First-principles data

* Co₂AlSi₃ (P4̄m2, no. 115): isotropic Eliashberg theory in PBEsol superconducting Tc within the isotropic approximation to Eliashberg theory 2.6 K
* Zr₂CI₂ (P3̄m1, no. 164): isotropic Eliashberg theory in PBEsol superconducting Tc within the isotropic approximation to Eliashberg theory 0.0 K
* ordered Zr₀.₅Ti₀.₅Nb₂ (P3̄m1, no. 164): isotropic Eliashberg theory in r2SCAN superconducting Tc within the isotropic approximation to Eliashberg theory 13.8 K
* La₆YTh (Fm3̄m, no. 225): isotropic Eliashberg theory in PBEsol superconducting Tc within the isotropic approximation to Eliashberg theory 10.6 K
* YScIr2 (P4/mmm): isotropic Eliashberg theory in PBEsol superconducting Tc within the isotropic approximation to Eliashberg theory 0.0 K
* AcAu (Pm3̄m, no. 221): isotropic Eliashberg theory in PBEsol superconducting Tc within the isotropic approximation to Eliashberg theory 1.1 K
* MgNiPdSn (F-43m): isotropic Eliashberg theory in PBEsol superconducting Tc within the isotropic approximation to Eliashberg theory 0.3 K
* RaSrSb (I4/mmm, no. 139): isotropic Eliashberg theory in PBEsol superconducting Tc within the isotropic approximation to Eliashberg theory 0.0 K
* CaZnPb (P6₃mc, no. 186): isotropic Eliashberg theory in PBEsol superconducting Tc within the isotropic approximation to Eliashberg theory 0.0 K
* ThAuGe (P3m1, no. 156): isotropic Eliashberg theory in PBEsol superconducting Tc within the isotropic approximation to Eliashberg theory 3.1 K
* CaYRu₄Si₄ (P4/mmm, no. 123): isotropic Eliashberg theory in PBEsol superconducting Tc within the isotropic approximation to Eliashberg theory 0.0 K
* La7Lu (Fm-3m): isotropic Eliashberg theory in PBEsol superconducting Tc within the isotropic approximation to Eliashberg theory 7.8 K
* TlCu₄S₃ (P4/mmm, no. 123): isotropic Eliashberg theory in r2SCAN superconducting Tc within the isotropic approximation to Eliashberg theory 0.1 K
* Li₃B₂ (R3̄m, no. 166): isotropic Eliashberg theory in r2SCAN superconducting Tc within the isotropic approximation to Eliashberg theory 1.2 K
* C15 YbAl₂: isotropic Eliashberg theory in PBEsol superconducting Tc within the isotropic approximation to Eliashberg theory 0.0 K
* C15b ZrCu₅: isotropic Eliashberg theory in PBEsol superconducting Tc within the isotropic approximation to Eliashberg theory 0.9 K
* SrPtSi₃ (I4mm, no. 107): isotropic Eliashberg theory in PBEsol superconducting Tc within the isotropic approximation to Eliashberg theory 0.8 K
* Ta4SiP (P4/mcc): isotropic Eliashberg theory in PBEsol superconducting Tc within the isotropic approximation to Eliashberg theory 3.3 K
* CaYAl₂Si₂ (P6̄m2, no. 187): isotropic Eliashberg theory in r2SCAN superconducting Tc within the isotropic approximation to Eliashberg theory 1.7 K
* SbPo (Fm-3m): isotropic Eliashberg theory in PBEsol superconducting Tc within the isotropic approximation to Eliashberg theory 3.0 K
* Na2PtH3 (Immm): isotropic Eliashberg theory in PBEsol superconducting Tc within the isotropic approximation to Eliashberg theory 0.0 K
* Zr₄PdP (P4/mcc, no. 124): isotropic Eliashberg theory in PBEsol superconducting Tc within the isotropic approximation to Eliashberg theory 1.3 K
* Nb₃TcCo₂ (Fmm2, no. 42): isotropic Eliashberg theory in PBEsol superconducting Tc within the isotropic approximation to Eliashberg theory 5.6 K
* Ti₂TaO (R3̄m, no. 166): isotropic Eliashberg theory in PBEsol superconducting Tc within the isotropic approximation to Eliashberg theory 1.2 K